Calculated properties

With AM05, we obtain for NaO3 (P2_1) (external pressure of 5 GPa) (remark: doubtful: the cell's symmetry or starting geometry may have kept it from a lower structure) a DOS near EF (about ±0.2 eV) of 1.001 states/eV per atom. Calculations on PbSn5Se6 (C2/m) (shear strain of +1.2% between the [001] and [010] directions) with PBEsol (remark: without LO-TO splitting) yield a highest Γ-point phonon frequency of 144 cm⁻¹. With PBEsol, we obtain for LaNiRuGe2 (I-4m2) a DOS near EF (about ±0.2 eV) of 0.569 states/eV per atom, an arithmetic mean of the Voigt and Reuss shear moduli of 65.48 GPa, a Young's modulus (Voigt–Reuss–Hill average) of 167.3 GPa, a C11 of 203.1 GPa, a C12 of 92.09 GPa and a C13 of 97.07 GPa. With SevenNet-0 (machine-learned potential), we obtain for CsCo2P2 (I4/mmm) a formation energy per atom of -0.63 eV atom⁻¹. Calculations on In3P2As (Pmn2_1) with PBEsol (remark: doubtful: the gap is so narrow that the bands may be crossed or inverted) yield a computed minimum direct energy gap of 0.140 eV. With PBEsol, we obtain for Zr3Ge3N8 (R-3m) (remark: without LO-TO splitting) a highest Γ-point phonon frequency of 825 cm⁻¹. Calculations on Zr3RhGa5 (P-62m) with PET-OMat-S (machine-learned potential) (remark: without LO-TO splitting) yield a highest Γ-point phonon frequency of 231 cm⁻¹. Calculations on K2AlTlTe4 (I-42m) with BEEF-vdW yield a lowest optical phonon frequency at Γ (imaginary shown as negative) of 41.07 cm⁻¹. With PET-OMat-S (machine-learned potential), we obtain for Ti4VC4 (I4/m) a C44 of 123.2 GPa, a VRH Poisson's ratio of 0.217, a longitudinal sound velocity vl (polycrystalline) of 8.949 km s⁻¹, a transverse wave speed cT in a polycrystalline solid of 5.380 km s⁻¹ and a Debye temperature from elastic constants of 795.4 K. Calculations on CaV2O6 (C2/m) with TPSSh yield a computed minimum direct energy gap of 3.919 eV. As measured, CuAl (body-centered orthorhombic) has a density of 5.13 g/cm³. With PBEsol, we obtain for CuAl (Pmmn) a mass per unit volume of 5.689 g/cm3, a mean NN distance of 2.503 Å, a unit cell dimension a of 2.809 Å, a unit-cell parameter b of 3.658 Å, a c-axis lattice parameter of 5.142 Å and a ⟨dNN⟩ (Cu site, 12-fold coordination) of 2.648 Å. With GW (G₀W₀@HSE06), we obtain for RbAgCaH4 (I4mm) a computed band gap of 3.46 eV.